Simulation summary

ScAl (Pm3̄m, No. 221), In diffusion by exchange with a vacancy, starting from an In_Sc–V_Sc pair, whose minimum-energy arrangement puts In on the Al sublattice
functional: optB86b-vdW on r2SCAN geometries
remark: not checked against measurements; the host rearranges differently round the pair and the lone vacancy
solute–vacancy binding energy (positive = attractive): 0.25 eV

amorphous In-Ga-Zn-O (In:Ga:Zn = 2:1:2), O atom (bonded to 2 Ga and 2 Zn; 2.93 Å from the defect) at an O vacancy with one H 2.2 Å away (charge -1; as H on metal; the missing O was bonded to 3 In and 1 Ga; the metals nearest to the vacant site are Ga at 1.6 Å, In at 2.2 Å, In at 2.5 Å, In at 2.5 Å and Ga at 3.4 Å)
functional: DFT (r2SCAN)
remark: such values missed their lab check; a learned potential made the glass; it may ionize in a larger cell; metals trap two of the electrons, and in HSE06 such forms are almost never as stable as charge +1
electric quadrupole coupling constant C_Q of the O-17 nucleus: 2.75 MHz
electric field gradient asymmetry parameter: 0.12

*Al(CH₃)₂Cl + *Ti(CH₃)Cl₃ → *Al(CH₃)₂Cl₂ + *Ti(CH₃)Cl₂ on Al-terminated Al₃Ti(110)
functional: r2SCAN+rVV10//rev-vdW-DF2
remark: the same calculation in rev-vdW-DF2 missed its lab check; an adsorbate has partly split; may include the slab's own magnetism; further bonds break past the saddle
ΔE‡ from the separately adsorbed reactants: 0.68 eV

cubic boron nitride, substitutional vanadium impurity at the B site, charge -1, spin 3/2, about C3v symmetry, nucleus: B with 4 N at 1.50 to 1.59 Å, 2.57 Å from the atom with the most spin, mean of 3 alike
functional: r2SCAN on HSE06 geometries
∫(ρ↑ − ρ↓) dV over the atom's Voronoi cell: 0.019 electrons

intermediate of the gas-phase protolysis Ru(C2H5)Cp(CO)2 + CH3OH → Ru(CH3O)Cp(CO)2 + C2H6, singlet, in which the incoming O or N is bound to a CO's carbon
functional: ωB97X-D3(BJ)
r(H–C) for the bond made in the reaction: 1.13 Å
Mayer bond order (MBO) of the H–C bond created during the reaction: 0.80

wet-chemical oxidation of the Ge-Ge bond in a Ge(OH)₂F-GeH₃ cluster representing germanium by aqueous HO₂⁻, 1 M etchant, +3 explicit H2O, multi-step oxidation
functional: ωB97M-V/SMD//B3LYP-D4
remark: this method missed its lab check; probably too high, as this functional overestimates saddles with a long O-O bond
electronic energy of the second transition state relative to the separated reactants (Ge-O forms, Ge-Ge breaks and O-O breaks): 1.4 kJ/mol

a-SiO₂ on a-InGaZnO₄, O vacancy with 2 N in place of 2 O beside it (charge +5; spin moment 1 μB; 1.4 Å into the amorphous InGaZnO4 from the interface; nearest its centre are O at 1.6 Å, O at 2.1 Å and N at 2.1 Å) in a stack
functional: PBEsol on HSE06 geometries
remark: atoms' shifts narrowly missed their lab check; one small model of the interface; includes a wider rearrangement of the stack; an unsure alignment; atoms move off their sites; the defect has rebonded away from its first site
defect-induced initial-state ΔEB(In 3d) for one atom at a distance of 3.0 Å from the defect center: 1.30 eV
defect-induced initial-state ΔEB(O 1s) for one atom at a distance of 3.0 Å from the defect center: 0.43 eV
defect-induced initial-state ΔEB(Si 2p) for one atom at a distance of 3.5 Å from the defect center: 0.13 eV
defect-induced initial-state ΔEB(O 1s) for one atom at a distance of 3.6 Å from the defect center: 0.70 eV
change in O 1s binding energy on introducing the defect (initial-state model, single atom, lower in value of 2 kinds of site 3.7 Å from the defect centre): 0.12 eV
initial-state O 1s core-level shift (CLS) in binding energy due to the defect for a single atom at 3.7 Å from its centre (higher in value of 2 inequivalent sites there): 0.46 eV

amorphous Ga-Zn oxide (Ga:Zn = 1:5), O atom (neighbours Ga at 1.91 Å (which has 3 O), Zn at 1.92 Å (3 O), Zn at 2.04 Å (4 O), Zn at 2.33 Å (5 O); 3.12 Å from the defect) at an O vacancy holding one H (charge 0; as H on metal; the missing O was bonded to 1 Ga and 2 Zn; nearest metals Ga at 1.8 Å, Zn at 1.9 Å, Zn at 1.9 Å, Zn at 3.2 Å and Zn at 3.3 Å)
functional: LAK on r2SCAN geometries
remark: not checked against measurements; a learned potential made the glass; it may ionize in a larger cell; this form is never the stable one in HSE06
¹⁷O isotropic hyperfine coupling constant: -92.0 MHz
oxygen-17 principal hyperfine parameter A of smallest magnitude: -80.0 MHz
intermediate-magnitude principal value of the ¹⁷O hyperfine tensor: -80.0 MHz
¹⁷O hyperfine principal value (largest in magnitude): -115 MHz

prereactive complex in the gas-phase abstraction reaction of Ta(CH₃)₃Cl₂ with CH₃ forming Ta(CH₃)₃Cl and CH₃Cl, multiplicity: doublet
functional: PBE0-D3(BJ)//ωB97X-D3(BJ)
remark: not checked against measurements; strong spin-orbit coupling is left out
298 K enthalpy referenced to the isolated reactants: -0.1 kJ/mol

m-zirconia, Fe_Zr, μ_tot(q = 0) = 4 μB, μ_tot(q = -1) = 5 μB
functional: HISS
remark: the spin is unsure; such values missed their lab check
emission FWHM at 0 K for electron capture in charge state 0: 0.65 eV

reaction Al(Me-amd)Cl* → Al(Me-amd)* + Cl* on Al-terminated Ni2Al3(10-11), Me-amd: N,N'-dimethylacetamidinate
functional: rev-vdW-DF2
remark: this method missed its lab check
intrinsic activation energy of the surface step, from the adsorbed reactant: 0.77 eV

InAl₃P₄ (P4̄3m, No. 215), Ta_Al, alloy with an ordered atomic arrangement
functional: r2SCAN with HSE06 band edges
remark: spin-orbit coupling matters here, and is left out; less sure for a partly filled d or f shell; the host's gap may be too narrow
(+1/+2) thermodynamic transition level above the valence band edge: 0.70 eV
(+1/+2) thermodynamic transition level below the conduction band edge: 1.70 eV
(0/+1) thermodynamic transition level above the valence band edge: 1.37 eV
(0/+1) thermodynamic transition level below the conduction band edge: 1.03 eV

the reaction CH3CH(CH3)OH* → CH3CH(CH2)OH* + H* on Ru(0001) precovered with 11.8 F per nm², 1.02 nm² cell
functional: optB88-vdW//rev-vdW-DF2
remark: the same calculation in rev-vdW-DF2 missed its lab check on clean surfaces' barriers; the barrier may be too high, as the path starts above the reactants' lowest state
intrinsic activation energy of the surface step, from the adsorbed reactant: 1.62 eV
ΔETS relative to the clean surface (gas-phase reference for both): 0.19 eV

dissociation of adsorbed Co(CH₂CHCH₂)(CO)₃ into adsorbed Co(CO)₃ and CH₂CHCH₂ on the Si-terminated CoSi₂(111) surface precovered with 16.1 silicon atoms per nm², supercell area of 1.49 nm²
functional: harmonic transition-state theory on optB88-vdW//rev-vdW-DF2
remark: the same calculation in rev-vdW-DF2 missed its lab check on clean surfaces' barriers; may be too fast, as any rise to the separated fragments isn't counted
200 °C forward rate constant, log10(k/s⁻¹): 1.5
300 °C forward rate constant, log10(k/s⁻¹): 3.6
400 °C forward rate constant, log10(k/s⁻¹): 5.1
reactive sticking coefficient at 300 °C (log10): -5.9

polar orthorhombic hafnium oxide (Pca2₁, No. 29), F_O-F_O, charge +1, spin 1/2, on the O site with 3 Hf at a mean 2.10 Å and the O site with 3 Hf at a mean 2.10 Å, about C1 symmetry, nucleus: Hf with 7 O at 2.04 to 2.27 Å, 5.8 Å from the atom with the most spin
functional: hybrid DFT (HSE06)
remark: hardly checked against measurements for such a metal; this charge is never the stable one; the electron may be partly the host's own; the orbital term is left out, and may be large; the isotropic part lacks core polarization
¹⁷⁷Hf Fermi contact hyperfine interaction: 14.1 MHz
dipolar ¹⁷⁷Hf hyperfine coupling constant T (A∥ = a_iso + 2T): 0.40 MHz

gaseous Cu4(C3H9O3P)4(O2CCF3)4 in the saturated vapor over solid Cu4(C3H9O3P)4(O2CCF3)4 (C3H9O3P has SMILES COP(OC)OC), molecular crystal, space group P-1, 2 formula units per primitive cell, an ordered model of a disordered crystal
functional: r2SCAN+rVV10//rev-vdW-DF2
remark: the same calculation in rev-vdW-DF2 missed its lab check on differences between like compounds; melting and decomposition are ignored
mole fraction in the saturated vapor at a total pressure of 1 Torr: 0.0027